{"compound": "Co2 Cu1 Ge2", "space_group": "P-6m2, No. 187", "method": "DFT-r2SCAN", "largest atomic moment [μB]": 1.41, "magnetisation [T]": 0.00, "size of the spin polarisation at Fermi level [%]": 0.00, "lead of parallel spins over the best other order [meV per magnetic atom]": -21}
{"compound": "Ba2 S4 Ti1", "space_group": "Pnma, No. 62", "method": "DFT-r2SCAN", "magnetic moment [μB per atom]": 0.00}
{"compound": "monoclinic SrBi2O4(100) on a cubic ZnS(110) substrate", "method": "r2SCAN+rVV10", "work of separation [J/m²]": 0.327, "shortest distance across [Å]": 1.97, "interface dipole [eV]": -1.23}
{"compound": "orthorhombic BaCu2Se2(001) with a trigonal GaPO4(0001) overlayer", "method": "r2SCAN+rVV10 with HSE06 band edges", "valence offset (film less substrate) [eV]": -3.61, "conduction offset (film less substrate) [eV]": 1.41}
{"compound": "tetragonal Cu2CdSiTe4(001) on a cubic BaSnO3(100) substrate", "method": "r2SCAN+rVV10", "work of separation [J/m²]": 0.853, "shortest distance across [Å]": 1.94, "interface dipole [eV]": -0.477}
{"compound": "cubic InP(110) with a tetragonal Rb2HgO2(001) overlayer, fit 2", "method": "r2SCAN+rVV10 with HSE06 band edges", "valence offset (film less substrate) [eV]": 1.04, "conduction offset (film less substrate) [eV]": 3.05}
{"compound": "cubic Si(100) on a cubic NaCl(100) substrate, fit 2", "method": "r2SCAN+rVV10", "work of separation [J/m²]": 0.296, "shortest distance across [Å]": 2.28, "interface dipole [eV]": 1.34}
{"compound": "rock-salt TbN(100) on an orthorhombic GeS(001) substrate", "method": "r2SCAN+rVV10", "work of separation [J/m²]": 1.17, "shortest distance across [Å]": 1.89, "interface dipole [eV]": -1.65}